Simulation summary

Q: What does r2SCAN give for the (011) facet of Cu2BaGe2O7 in Pnma (terminated by half a plane of O, with half a plane of O and Ge beneath)?
A: The outer atoms move out from slab middle (O) is -0.42 Å.

Task: estimate the r2SCAN+rVV10 result for the (001) facet of CuDyBaTe3 in Cmcm (terminated by half a plane of BaCuTe, with Te beneath).
Answer: outer atoms move out from slab middle (Cu) -0.56 Å, outer atoms move out from slab middle (Ba) -0.57 Å and outer atoms move out from slab middle (Te) 0.23 Å

Q: What does r2SCAN give for the (011) facet of Sr2LiSi3 in Fddd (LiSi-terminated, with 2 Sr beneath)?
A: The outer atoms move out from slab middle (Si) is -0.02 Å and the outer atoms move out from slab middle (Li) is 0.11 Å.

Q: What does r2SCAN give for the (410) surface of AlVMoO7 in Pnma (ending in O over O and 2 O)?
A: The outer atoms move out from slab middle (O) is 0.77 Å.

Q: What does r2SCAN give for the (100) facet of CoFe5Ge6 in P2/m (terminated by half a plane of Fe, with FeGe3 beneath)?
A: The outer atoms move out from slab middle (Fe) is -0.22 Å.

Q: What does r2SCAN give for the (10-10) facet of hexagonal divanadium nitride (terminated by half a plane of V2N, with V2N beneath)?
A: The outer atoms move out from slab middle (V) is -0.26 Å and the outer atoms move out from slab middle (N) is -0.02 Å.

Task: estimate the r2SCAN result for the (010) facet of FeBiLaCaO6 in Pc (O-terminated, with O and CaO beneath).
Answer: outer atoms move out from slab middle (O) -0.35 Å

Task: estimate the r2SCAN result for the (100) facet of GaZr2 in I4/mcm (terminated by half a plane of Ga, with Zr beneath).
Answer: outer atoms move out from slab middle (Ga) -0.06 Å